| formula | system | theory | remark | Se 3d XPS chemical shift relative to the free H₂Se molecule (solid referred to the valence band edge of amorphous Si₃N₄, molecule to the vacuum level) [eV] |
|---|---|---|---|---|
| SiO₂ over Si₃N₄ | added Se atom (bonded to 2 Si at 2.09 to 2.24 Å with an angle of 96°; 4.2 Å into the amorphous Si3N4 from the interface) at an N dangling bond (backed by two Si) with Se in place of the N (charge 0; 4.2 Å into the amorphous Si3N4 from the interface) in a stack | PBEsol ΔSCF on HSE06 geometries | atoms' shifts narrowly missed their lab check; one small model of the interface | -8.55 |